Within r2SCAN, LiLa2RhO6 (P2_1/c, #14) is found to have a magnetic moment of 0.20 Bohr magnetons per atom.
RbGa2NbO6 (P6_322, #182) was studied in r²SCAN+rVV10, where its magnetic moment equals 0.00 Bohr magnetons per atom.
Within PBE, Cs2TeF6 (P-3m1) is found to have a magnetic moment of 0.00 Bohr magnetons per atom.
La2TeI2 (R-3m, #166) was studied in r²SCAN+rVV10, where its magnetic moment equals 0.00 Bohr magnetons per atom.
Within r2SCAN, LiHF2 (R-3m, #166) is found to have a magnetic moment of 0.00 Bohr magnetons per atom.
Within r2SCAN, MnFeO3 (Cm, #8) is found to have a magnetic moment of 0.07 Bohr magnetons per atom.
Within r²SCAN+U, KMnFeO4 (Pc) (remark: the magnetic order is undecided) is found to have a magnetic moment of 0.29 Bohr magnetons per atom.
U4Re7Si6 (Im-3m, #229) was studied in r2SCAN, where its magnetic moment equals 0.14 Bohr magnetons per atom.